the Ta adatom on Si/Ta-terminated C40 TaSi2(11-20), ideal cut, lowest-energy termination by r²SCAN (remark: this method missed its lab check on pure metals' adatoms; a lower path may exist; uses lower magnetic states in which it wasn't relaxed; this ideal face wouldn't be stable in equilibrium) → migration energy Em for motion along [001] 3.66 eV, diffusion activation energy Q = E_f + Em along [001], stoichiometric crystal at 300 °C 4.70 eV, migration energy barrier Em along [001] with respect to the path's lowest metastable configuration 2.93 eV, migration barrier perpendicular to [001] 3.08 eV, sum of formation and migration energies for diffusion across [001], stoichiometric composition at 300 °C 4.12 eV, hopping barrier across [001] measured from the deepest metastable state on the hop path 1.66 eV
scandium trialuminide (Al3Sc) (Pm-3m), Au diffusion via vacancies, substitutional on the Al site, paired with V_Al by RPBE on r2SCAN geometries (remark: not checked against measurements; activation energies built on it missed their lab check) → activation energy for migration in three dimensions 0.94 eV, maximum saddle-point energy of the dopant-moving jumps, with the lowest dopant–vacancy pair as zero 0.94 eV
titanium (Ti) (P6_3/mmc), Ag diffusion via vacancies, substitutional on the Ti site, paired with V_Ti by optB86b-vdW on r2SCAN geometries (remark: not checked against measurements) → migration energy in the (001) plane 0.70 eV, upper bound on the migration barrier for three-dimensional diffusion 0.86 eV, maximum saddle-point energy of the dopant-moving jumps, with the lowest dopant–vacancy pair as zero 0.70 eV, solute–vacancy binding energy (positive = attractive) 0.15 eV
c-silicon, interstitial Hf (Hf_i) diffusion, path: the lowest for long-range travel, charge +1 by PBEsol (remark: a change of spin could lower the barrier) → diffusion energy barrier 2.45 eV
rhodium silicide (RhSi) (Pnma), Si on Rh's site paired with one Rh vacancy by r²SCAN (remark: this method missed its lab check on diffusion in compounds; a lower path may exist) → c-axis migration barrier 2.81 eV, Q∥c (formation plus migration), stoichiometric crystal at 300 °C 7.41 eV, activation energy for c-axis migration, measured from the lowest-lying metastable configuration on the path 2.72 eV
rock salt titanium mononitride, N-vacancy-assisted migration of N-site F, path: the lowest for long-range travel by PBEsol (remark: not checked against measurements) → diffusion energy barrier 2.66 eV
monoclinic gallium(III) oxide, O-vacancy-assisted migration of O-site N, path: the lowest for long-range travel along one line, charge -1 by PBEsol (remark: not checked against measurements) → diffusion energy barrier 3.37 eV
diffusion of the Si vacancy in bulk tetragonal MoSi2 by r²SCAN (remark: this method missed its lab check) → energy barrier for migration 0.58 eV
polar orthorhombic hafnia (Pca2_1), interstitial Co (Co_i) diffusion, path: the lowest for long-range travel along one line, charge +3 by PBEsol (remark: a change of spin could lower the barrier; not checked against measurements) → diffusion energy barrier 2.98 eV, volume of migration, defined as +∂Em/∂p -1.0 Å³
Mo vacancy on Al/Mo-terminated A15 Mo3Al(211), bulk-truncated surface, most stable termination by RPBE (remark: the same calculation in r2SCAN missed its lab check on pure metals' adatoms; this ideal face wouldn't be stable in equilibrium) → migration barrier perpendicular to [01-1] 1.82 eV, sum of formation and migration energies for diffusion across [01-1], stoichiometric composition at 300 °C 2.13 eV
Ni2Si (Pnma), Ni-Si divacancy by r²SCAN (remark: this method missed its lab check on diffusion in compounds; a lower path may exist) → c-axis migration barrier 1.06 eV, Q∥c (formation plus migration), stoichiometric crystal at 300 °C 2.83 eV, activation energy for c-axis migration, measured from the lowest-lying metastable configuration on the path 0.97 eV
V2AlC (P63/mmc), Co migration by the interstitial mechanism by RPBE on r2SCAN geometries (remark: not checked against measurements) → migration energy in the (001) plane 0.39 eV, upper bound on the migration barrier for three-dimensional diffusion 4.90 eV, transition-state solution energy of Co, highest saddle, vs. elemental bulk Co 2.43 eV